ωB97X-D3(BJ) gives gaseous SeMe(OtBu)⁺ (doublet, cation of: (tert-butoxo)(methyl)selenium) a Hirshfeld charge on Se of 0.56 e, a Hirshfeld charge of the methyl ligand of 0.20 e, a Hirshfeld charge on the tert-butoxide ligand of 0.24 e, a Hirshfeld spin on Se of 0.68, a Hirshfeld spin population on CH₃ of 0.06 and a sum of Hirshfeld atomic spin populations over the tert-butoxido ligand of 0.27.